Calculations on a neutral missing Sb atom in Au5SiSb in P4/mmm (relative to the pure elements, supercell of 28 atoms) with r2SCAN-L (remark: doubtful: it includes the strain energy of another functional's geometry) yield a formation energy E_f of -0.09 eV.
With GGA-PBEsol, we obtain for a neutral missing Ir atom (next to 12 Ir) in Ir7Zr in Fm-3m (32-atom supercell, Ir-rich conditions) (remark: doubtful) a formation energy E_f of 2.82 eV.
Calculations on neutral interstitial O in WMnO4 in Cmcm (relative to the pure elements, supercell of 36 atoms) with GGA-PBEsol (remark: not the ground state) yield a formation energy E_f of -1.57 eV.
With MACE-MPA-0 (machine-learned potential), we obtain for a neutral Mg vacancy (site 2 of 3) in Mg3Sc2SiO8 in Cm (28-atom cell, from the pure elements) a formation energy E_f of 7.22 eV.
Calculations on a neutral Bi vacancy in Sr2ZnAsBi in Cmc21 (30-atom cell, from the pure elements) with GGA-PBEsol (remark: doubtful) yield a formation energy E_f of 2.50 eV.
Calculations on a neutral missing Li atom in layered MoLiO2 in R-3m (relative to the pure elements, supercell of 28 atoms) with GGA-PBEsol (remark: doubtful: a reported test of magnetic order or of stability may not show what is said of it) yield a formation energy E_f of 1.99 eV.
Calculations on a neutral missing Y atom in AlAgYCa in F-43m (relative to the pure elements, supercell of 32 atoms) with HSE06 hybrid DFT (remark: doubtful: it includes the strain energy of another functional's geometry) yield a formation energy E_f of 2.62 eV.
With GGA-PBEsol, we obtain for neutral interstitial Hf in Hf3B2Bi in P6_3/mmc (relative to the pure elements, supercell of 36 atoms) a formation energy E_f of 5.28 eV.
Calculations on a neutral Mn antisite on the Si site in Al3MnZr3Si2 in P-62m (relative to the pure elements, supercell of 27 atoms) with r2SCAN+rVV10 yield a formation energy E_f of 2.29 eV.
With r2SCAN+SOC, we obtain for a neutral missing Hf atom in Zr2Hf2C3O in R-3m (relative to the pure elements, supercell of 32 atoms) (remark: doubtful: it includes the strain energy of another functional's geometry) a formation energy E_f of 7.00 eV.
With TM, we obtain for a neutral missing Al atom (next to 4 N) in Al3N2P in I-4m2 (relative to the pure elements, supercell of 54 atoms) (remark: doubtful: it includes the strain energy of another functional's geometry) a formation energy E_f of 4.78 eV.
With PET-MAD-S 1.6 (machine-learned potential), we obtain for a neutral missing Al atom (site 3 of 3) in Al5ZnSc6 in Cmmm (relative to the pure elements, supercell of 36 atoms) a formation energy E_f of 1.52 eV.
Calculations on a neutral missing Ge atom (site 3 of 4) in Sn3Ge4Si5 in Cm (relative to the pure elements, supercell of 24 atoms) with HSE06 hybrid DFT (remark: doubtful: it includes the strain energy of another functional's geometry) yield a formation energy E_f of 2.09 eV.
Calculations on a neutral Pt vacancy in PtAuBi6 in C2/m (32-atom cell, from the pure elements) with r2SCAN+SOC (remark: doubtful: it includes the strain energy of another functional's geometry) yield a formation energy E_f of 0.71 eV.
Calculations on a neutral missing Ta atom in Mo4TaSi3 in C2/c (relative to the pure elements, supercell of 32 atoms) with r2SCAN+SOC (remark: doubtful: it includes the strain energy of another functional's geometry) yield a formation energy E_f of 1.45 eV.
Calculations on neutral interstitial Rh in RhIr2RuLa6 in R3 (relative to the pure elements, supercell of 30 atoms) with GGA-PBEsol yield a formation energy E_f of -0.71 eV.
With DFT-LDA, we obtain for a neutral missing Y atom in ScYAsSe in R3m (relative to the pure elements, supercell of 52 atoms) (remark: doubtful: it includes the strain energy of another functional's geometry) a formation energy E_f of 3.22 eV.
Calculations on a neutral missing Cu atom (6-fold site) in Cu3Ni2Y2 in C2/m (relative to the pure elements, supercell of 28 atoms) with r2SCAN meta-GGA yield a formation energy E_f of 1.48 eV.
Calculations on a neutral H interstitial in CsUTiTe5 in Pmma (32-atom cell, from the pure elements) with GGA-PBEsol yield a formation energy E_f of 0.71 eV.
With PET-OMat-S+D3(BJ) (machine-learned potential), we obtain for a neutral missing Ga atom (site 2 of 2) in Ga2In5As7 in R3m (relative to the pure elements, supercell of 42 atoms) a formation energy E_f of 2.97 eV.
Calculations on a neutral Ga antisite on the As site (site 2 of 4) in Ga5InP2As4 in Cm (relative to the pure elements, supercell of 36 atoms) with r2SCAN meta-GGA yield a formation energy E_f of 1.98 eV.
With optB88-vdW, we obtain for neutral interstitial Ba in AlZnBa4 in P4/mmm (relative to the pure elements, supercell of 24 atoms) (remark: doubtful: it includes the strain energy of another functional's geometry) a formation energy E_f of 1.13 eV.
With HSE06 hybrid DFT, we obtain for a neutral missing Sn atom in SnLa2Ge2 in P4/mbm (relative to the pure elements, supercell of 30 atoms) (remark: doubtful: it includes the strain energy of another functional's geometry) a formation energy E_f of 1.02 eV.
Calculations on a neutral missing Pd atom (5-fold site) in Sn4InPd3La2 in P-4m2 (relative to the pure elements, supercell of 30 atoms) with r2SCAN+SOC (remark: doubtful: it includes the strain energy of another functional's geometry) yield a formation energy E_f of 1.46 eV.